{"formula": "orthorhombic Zn₂PtO₄", "sg": "Cmmm, #65", "xc": "DFT (r2SCAN)", "static relative permittivity": 14.0}